Calculations on interstitial He in KSc6Zr2N9 (space group P-3m1) with r2SCAN yield a change of the cell's net moment with one He atom added of 0.00 μB.

With r2SCAN, we obtain for interstitial He in Na3Lu5Ag2O10 (space group R-3m) a change of the cell's net moment with one He atom added of 0.00 μB.

With r2SCAN, we obtain for the He interstitial (He_{i}) in TiPdPtAl7 (space group I4mm) a change of the cell's net moment with one He atom added of 0.00 μB.

With r2SCAN, we obtain for the He interstitial (He_{i}) in Ra2BaSrRu2O9 (space group P6_3/mmc) a change of the cell's net moment with one He atom added of 0.00 μB.

Calculations on interstitial He in Sc5Pd9ZnSn4 (space group I-4) with r2SCAN yield a change of the cell's net moment with one He atom added of 0.00 μB.

With r2SCAN, we obtain for the He interstitial (He_{i}) in BaNi8Al10 (space group P4/mmm) a change of the cell's net moment with one He atom added of 0.00 μB.

With r2SCAN, we obtain for the He interstitial (He_{i}) in TiAl3 (titanium trialuminide) (space group I4/mmm) a change of the cell's net moment with one He atom added of 0.00 μB.

Calculations on the He interstitial (He_{i}) in ScZr4N4 (space group I4/m) with r2SCAN yield a change of the cell's net moment with one He atom added of 0.00 μB.